{"compound": "CaSb2F12", "space_group": "C2", "system": "two-dimensional structure, thickness 1 layer", "method": "rVV10", "heat of formation [eV per atom]": -2.7}
{"compound": "Sc4Ag2ZnGa", "space_group": "R-3m", "method": "r2SCAN meta-GGA", "heat of formation [eV per atom]": -0.4}
{"compound": "Hf4SiC2", "space_group": "Cmcm", "method": "r2SCAN meta-GGA", "heat of formation [eV per atom]": -0.9}
{"compound": "Ba2TaS2Se2", "space_group": "I4/mmm", "method": "GGA-PBEsol", "heat of formation [eV per atom]": -1.7}
{"compound": "TaNb", "space_group": "R-3m", "method": "r2SCAN+SOC", "heat of formation [eV per atom]": 0.1}
{"compound": "CrCo", "space_group": "Pmma", "method": "r2SCAN-L", "remark": "doubtful: it includes the strain energy of another functional's geometry", "heat of formation [eV per atom]": 0.1}
{"compound": "Ca2Ru4B2SnSi3", "space_group": "I4mm", "method": "GGA-PBEsol", "heat of formation [eV per atom]": -0.5}
{"compound": "La3Pd4Ga4", "space_group": "Immm", "method": "HSE06 hybrid DFT", "heat of formation [eV per atom]": -0.9}
{"compound": "wurtz-stannite Ag2CdGeS4", "method": "r2SCAN meta-GGA", "heat of formation [eV per atom]": -0.4}
{"compound": "CaMgCu2P2", "space_group": "P-3m1", "method": "DFT-LDA", "remark": "doubtful: it includes the strain energy of another functional's geometry", "heat of formation [eV per atom]": -0.7}
{"compound": "Rb2KAs", "space_group": "P63/mmc", "method": "r2SCAN+SOC", "remark": "doubtful: it includes the strain energy of another functional's geometry", "heat of formation [eV per atom]": -0.4}
{"compound": "TiAlNb2C4", "space_group": "C2/m", "method": "r2SCAN meta-GGA", "heat of formation [eV per atom]": -0.5}
{"compound": "Hf2O", "space_group": "Pnnm", "method": "GGA-PBEsol", "heat of formation [eV per atom]": -1.8}
{"compound": "K2Al2Se3S", "space_group": "P1", "method": "PET-OMat-S (machine-learned potential)", "heat of formation [eV per atom]": -1.2}
{"compound": "Ga13C2", "space_group": "R-3m", "method": "r2SCAN meta-GGA", "heat of formation [eV per atom]": 0.2}
{"compound": "Cd3SSe2", "space_group": "P63mc", "method": "r2SCAN meta-GGA", "heat of formation [eV per atom]": -0.8}
{"compound": "KLi2F3", "space_group": "I4/mmm", "method": "GGA-PBEsol", "heat of formation [eV per atom]": -2.9}
{"compound": "MgGaAlSe2Te2", "space_group": "P1", "method": "r2SCAN+D3(BJ)+SOC", "remark": "doubtful: it includes the strain energy of another functional's geometry", "heat of formation [eV per atom]": -0.8}
{"compound": "Nb2PdSi2", "space_group": "P4/mbm", "method": "SevenNet-l3i5 (machine-learned potential)", "remark": "doubtful: it relaxed to a cell whose proportions differ from the given one's by over 8%", "heat of formation [eV per atom]": -0.6}
{"compound": "HfZr5Si3", "space_group": "Amm2", "method": "TM", "heat of formation [eV per atom]": -0.8}
{"compound": "TiSe2", "space_group": "R-3m", "system": "two-dimensional structure, thickness 1 layer", "method": "rVV10", "heat of formation [eV per atom]": -1.0}
{"compound": "SrPtSb", "space_group": "P-6m2", "method": "r2SCAN meta-GGA", "heat of formation [eV per atom]": -1.1}
{"compound": "Sc3Au2Cu", "space_group": "P-3m1", "method": "PET-OMAD-S (machine-learned potential)", "heat of formation [eV per atom]": -0.6}
{"compound": "Zr2TiC2", "space_group": "C2/m", "method": "PET-OMat-S (machine-learned potential)", "heat of formation [eV per atom]": -0.8}